Simulation summary

cubic V-Rh-Cu compound V6RhCu in Pm-3, no. 200 was studied in GGA-PBEsol, where its Allen–Dynes logarithmic average frequency equals 25.4 meV, its London magnetic penetration depth of the defect-free crystal equals 79 nm, its clean-limit coherence length equals 138 nm, its relative width of the superconducting gap distribution on the Fermi surface equals 41 % and its electron–phonon coupling constant times mean square phonon energy equals 348 meV². orthorhombic scandium nickel arsenide (Sc3Ni4As4) in Immm, no. 71 was studied in GGA-PBEsol, where its Allen–Dynes logarithmic average frequency equals 17.9 meV and its electron–phonon coupling constant times mean square phonon energy equals 92 meV². orthorhombic Ba-Pd-In compound BaPd2In3 in Cmcm, no. 63 was studied in GGA-PBEsol, where its Allen–Dynes logarithmic average frequency equals 8.7 meV, its London magnetic penetration depth of the defect-free crystal equals 67 nm, its clean-limit coherence length equals 1678 nm and its electron–phonon coupling constant times mean square phonon energy equals 51 meV². Within GGA-PBEsol, orthorhombic niobium gallium carbide (Nb6GaC4) in Cmcm, no. 63 is found to have an Allen–Dynes logarithmic average frequency of 27.2 meV, a London magnetic penetration depth of the defect-free crystal of 78 nm, a clean-limit coherence length of 238 nm, a relative width of the superconducting gap distribution on the Fermi surface of 51 % and an electron–phonon coupling constant times mean square phonon energy of 709 meV². orthorhombic Zr-Ti-Ni compound ZrTi2Ni in Cmcm, no. 63 (spin-orbit: if heavy) was studied in r2SCAN meta-GGA, where its Allen–Dynes logarithmic average frequency equals 14.8 meV, its defect-free London length λL calculated with r2SCAN, including the spin-orbit correction if any equals 92 nm, its ξ_clean (r²SCAN, incl. spin-orbit coupling correction, if any) equals 25 nm, its r2SCAN pairing gap variation over the Fermi surface, with spin-orbit correction if any equals 32 % and its r2SCAN λ⟨ω²⟩ with spin-orbit correction where applied equals 268 meV². hexagonal Y-Re-Ru compound Y2Re3Ru in P63/mmc, no. 194 was studied in GGA-PBEsol, where its Allen–Dynes logarithmic average frequency equals 14.4 meV, its London magnetic penetration depth of the defect-free crystal equals 64 nm, its clean-limit coherence length equals 30 nm, its relative width of the superconducting gap distribution on the Fermi surface equals 40 % and its electron–phonon coupling constant times mean square phonon energy equals 228 meV². Within GGA-PBEsol, orthorhombic titanium niobium carbide (TiNb3C4) in Cmmm, no. 65 is found to have an Allen–Dynes logarithmic average frequency of 34.5 meV, a London magnetic penetration depth of the defect-free crystal of 39 nm, a clean-limit coherence length of 81 nm, a relative width of the superconducting gap distribution on the Fermi surface of 32 % and an electron–phonon coupling constant times mean square phonon energy of 1358 meV². cubic AsTe in Fm-3m, no. 225 was studied in GGA-PBEsol, where its Allen–Dynes logarithmic average frequency equals 11.5 meV, its London magnetic penetration depth of the defect-free crystal equals 24 nm, its clean-limit coherence length equals 171 nm, its relative width of the superconducting gap distribution on the Fermi surface equals 35 % and its electron–phonon coupling constant times mean square phonon energy equals 136 meV². Within r2SCAN meta-GGA, Ti2Ga3Al in I-4m2 (spin-orbit: if heavy) is found to have an Allen–Dynes logarithmic average frequency of 22.8 meV and a r2SCAN λ⟨ω²⟩ with spin-orbit correction where applied of 123 meV². tetragonal Zr-Pd-Zn compound Zr6PdZn in I4/mmm, no. 139 was studied in GGA-PBEsol, where its Allen–Dynes logarithmic average frequency equals 8.7 meV, its London magnetic penetration depth of the defect-free crystal equals 81 nm, its clean-limit coherence length equals 505 nm and its electron–phonon coupling constant times mean square phonon energy equals 85 meV². Within GGA-PBEsol, monoclinic neodymium rhodium silicide (Nd3Rh3Si) in C2/m, no. 12 is found to have an Allen–Dynes logarithmic average frequency of 10.8 meV, a London magnetic penetration depth of the defect-free crystal of 100 nm, a clean-limit coherence length of 414 nm and an electron–phonon coupling constant times mean square phonon energy of 108 meV². cubic Nb-Pt-Ga compound NbPt6Ga in Fm-3m, no. 225 was studied in r2SCAN meta-GGA, where its Allen–Dynes logarithmic average frequency equals 8.0 meV and its electron–phonon coupling constant times mean square phonon energy in r2SCAN equals 33 meV². Within GGA-PBEsol, rhombohedral zirconium monoboride (ZrB) in R-3m, no. 166 is found to have an Allen–Dynes logarithmic average frequency of 23.9 meV and an electron–phonon coupling constant times mean square phonon energy of 223 meV². hexagonal Ba-Rh-Zn compound BaRh2Zn3 in P6/mmm, no. 191 (spin-orbit: if heavy) was studied in r2SCAN meta-GGA, where its Allen–Dynes logarithmic average frequency equals 8.1 meV and its r2SCAN λ⟨ω²⟩ with spin-orbit correction where applied equals 27 meV². Mg2ZrIn3 in P4/mmm (spin-orbit: if heavy) was studied in r2SCAN meta-GGA, where its Allen–Dynes logarithmic average frequency equals 10.0 meV, its defect-free London length λL calculated with r2SCAN, including the spin-orbit correction if any equals 48 nm, its ξ_clean (r²SCAN, incl. spin-orbit coupling correction, if any) equals 254 nm, its r2SCAN pairing gap variation over the Fermi surface, with spin-orbit correction if any equals 42 % and its r2SCAN λ⟨ω²⟩ with spin-orbit correction where applied equals 119 meV². Within GGA-PBEsol, Er3Ni2Ga4 in C2/m is found to have an Allen–Dynes logarithmic average frequency of 11.4 meV, a London magnetic penetration depth of the defect-free crystal of 82 nm, a clean-limit coherence length of 117 nm, a relative width of the superconducting gap distribution on the Fermi surface of 26 % and an electron–phonon coupling constant times mean square phonon energy of 120 meV². orthorhombic Sr-Ag-Ga compound Sr2Ag5Ga5 in Pmmm, no. 47 was studied in GGA-PBEsol, where its Allen–Dynes logarithmic average frequency equals 9.4 meV, its London magnetic penetration depth of the defect-free crystal equals 45 nm, its clean-limit coherence length equals 376 nm, its relative width of the superconducting gap distribution on the Fermi surface equals 73 % and its electron–phonon coupling constant times mean square phonon energy equals 77 meV². Sc2HfS4 in Cmmm was studied in GGA-PBEsol, where its Allen–Dynes logarithmic average frequency equals 17.2 meV, its London magnetic penetration depth of the defect-free crystal equals 54 nm, its clean-limit coherence length equals 344 nm, its relative width of the superconducting gap distribution on the Fermi surface equals 81 % and its electron–phonon coupling constant times mean square phonon energy equals 263 meV². ScTi2Al5 in P4/mmm was studied in GGA-PBEsol, where its Allen–Dynes logarithmic average frequency equals 23.4 meV and its electron–phonon coupling constant times mean square phonon energy equals 239 meV². Within GGA-PBEsol, cubic Nb-Rh compound NbRh7 in Fm-3m, no. 225 is found to have an Allen–Dynes logarithmic average frequency of 20.9 meV, a London magnetic penetration depth of the defect-free crystal of 36 nm, a clean-limit coherence length of 1045 nm and an electron–phonon coupling constant times mean square phonon energy of 191 meV². hexagonal Ho3N2Se in P63/mmc, no. 194 was studied in GGA-PBEsol, where its Allen–Dynes logarithmic average frequency equals 24.9 meV and its electron–phonon coupling constant times mean square phonon energy equals 255 meV². SnAsTe3 in R3m was studied in GGA-PBEsol, where its Allen–Dynes logarithmic average frequency equals 8.3 meV, its London magnetic penetration depth of the defect-free crystal equals 55 nm, its clean-limit coherence length equals 231 nm, its relative width of the superconducting gap distribution on the Fermi surface equals 38 % and its electron–phonon coupling constant times mean square phonon energy equals 73 meV². Within GGA-PBEsol, ZrTi3N4 in Cmmm is found to have an Allen–Dynes logarithmic average frequency of 32.6 meV, a London magnetic penetration depth of the defect-free crystal of 35 nm, a clean-limit coherence length of 56 nm, a relative width of the superconducting gap distribution on the Fermi surface of 39 % and an electron–phonon coupling constant times mean square phonon energy of 1183 meV². rhombohedral hafnium titanium carbide (Hf2Ti2C3) in R-3m, no. 166 was studied in GGA-PBEsol, where its Allen–Dynes logarithmic average frequency equals 29.2 meV and its electron–phonon coupling constant times mean square phonon energy equals 462 meV². orthorhombic Nb2BN in Cmcm, no. 63 was studied in GGA-PBEsol, where its Allen–Dynes logarithmic average frequency equals 26.5 meV, its London magnetic penetration depth of the defect-free crystal equals 49 nm, its clean-limit coherence length equals 316 nm, its relative width of the superconducting gap distribution on the Fermi surface equals 265 % and its electron–phonon coupling constant times mean square phonon energy equals 682 meV². Within r2SCAN meta-GGA, Y2Ni in Pnma (spin-orbit: if heavy) is found to have an Allen–Dynes logarithmic average frequency of 10.7 meV, a defect-free London length λL calculated with r2SCAN, including the spin-orbit correction if any of 95 nm, a ξ_clean (r²SCAN, incl. spin-orbit coupling correction, if any) of 106 nm, a r2SCAN pairing gap variation over the Fermi surface, with spin-orbit correction if any of 25 % and a r2SCAN λ⟨ω²⟩ with spin-orbit correction where applied of 103 meV². Within GGA-PBEsol, tetragonal technetium silicide (Tc2Si) in I4/mmm, no. 139 is found to have an Allen–Dynes logarithmic average frequency of 25.3 meV, a London magnetic penetration depth of the defect-free crystal of 39 nm, a clean-limit coherence length of 744 nm, a relative width of the superconducting gap distribution on the Fermi surface of 61 % and an electron–phonon coupling constant times mean square phonon energy of 338 meV². cubic Sc-Zr-Ru compound ScZrRu2 in Fm-3m, no. 225 was studied in GGA-PBEsol, where its Allen–Dynes logarithmic average frequency equals 18.8 meV and its electron–phonon coupling constant times mean square phonon energy equals 61 meV². Within GGA-PBEsol, Sc2ZrN3 in Immm is found to have an Allen–Dynes logarithmic average frequency of 45.9 meV, a London magnetic penetration depth of the defect-free crystal of 40 nm, a clean-limit coherence length of 6649 nm and an electron–phonon coupling constant times mean square phonon energy of 871 meV². Within GGA-PBEsol, tetragonal Li-Cu-Ga compound Li2Cu7Ga3 in I4/mmm, no. 139 is found to have an Allen–Dynes logarithmic average frequency of 11.2 meV, a London magnetic penetration depth of the defect-free crystal of 29 nm, a clean-limit coherence length of 9162 nm and an electron–phonon coupling constant times mean square phonon energy of 120 meV². Within GGA-PBEsol, hexagonal Ti3GeN2 in P63/mmc, no. 194 is found to have an Allen–Dynes logarithmic average frequency of 33.0 meV, a London magnetic penetration depth of the defect-free crystal of 66 nm, a clean-limit coherence length of 239 nm, a relative width of the superconducting gap distribution on the Fermi surface of 60 % and an electron–phonon coupling constant times mean square phonon energy of 811 meV². face-centered cubic platinum was studied in r2SCAN meta-GGA, where its Allen–Dynes logarithmic average frequency equals 9.6 meV, its intrinsic London penetration depth calculated with r²SCAN equals 28 nm, its intrinsic coherence length ξ0 from r²SCAN equals 240 nm, its relative spread of the superconducting gap Δk across the Fermi surface in r2SCAN equals 66 % and its electron–phonon coupling constant times mean square phonon energy in r2SCAN equals 82 meV².